Simulation summary

formula, symmetry, system, functional, remark, result
Ti6InGaN2, P4/mmm, -, TPSS, "doubtful: the average over energy may be far from the value at the Fermi level itself, and can even change the other way", DOS near EF (about ±0.2 eV) 0.948 states/eV per atom
ordered In0.5Ga0.5N, R3m, +2.4% shear strain between [11-20] and [1-100], r²SCAN, -, mean NN distance 1.993 angstrom; minimum first-shell distance around Ga 1.923 angstrom; maximum first-shell Ga–neighbour separation r_max 2.044 angstrom
CuIn5, P4/mmm, -3% biaxial strain in the (100) plane, r²SCAN, -, atomic volume 23 Å³ per atom
Rb3CrTe4, I-43m, -, HSE12s, -, magnetic moment per atom 0.1 Bohr magnetons per atom
Zr3Rh2PdAlIn2, Amm2, +2% biaxial strain in the (001) plane, DFT-LDA, -, DOS near EF (about ±0.2 eV) 0.565 states/eV per atom
NbNiCo2, P4/mmm, -, PBEsol+SOC, -, DOS near EF (about ±0.2 eV) 0.673 states/eV per atom; largest atomic spin magnetic moment 0.389 μ_B; maximum absolute site-resolved orbital moment m_orb 0.017 μ_B
Pd2AuAgSn4, P-3m1, "+1.5% uniaxial strain along [0001], other dimensions held", GGA-PBEsol, -, DOS near EF (about ±0.2 eV) 0.367 states/eV per atom; uniaxial stress (tension positive) 2.088 GPa
Ga2AlN3, Cm, Cm order with 50% unlike pairs, r²SCAN, -, E_f -1.0 eV/atom
MnCoNi2, Pmmm, -0.75% biaxial strain in the (001) plane, MEAM (force field), -, atomic volume 11 Å³ per atom
Ba3ZrTiRuO9, Amm2, -, PBEsol+DMFT, -, maximum long-time d-shell magnetic moment in the paramagnetic phase 1.531 μ_B; instantaneous d-shell moment (maximum over sites) 1.980 μ_B
MgAl2SnO6, P-3m1, at 4.5 GPa, HSE06+D3, -, a 3.060 angstrom; c-axis lattice parameter 13.03 angstrom; mass density 4.607 g/cm3; mean NN distance 1.861 angstrom; minimum first-shell distance around Mg 2.073 angstrom; maximum first-shell Mg–neighbour separation r_max 2.073 angstrom
MnCo2Ga3, P4/mmm, at 8 GPa, PBEsol+DMFT, -, maximum long-time d-shell magnetic moment in the paramagnetic phase 2.130 μ_B; instantaneous d-shell moment (maximum over sites) 2.694 μ_B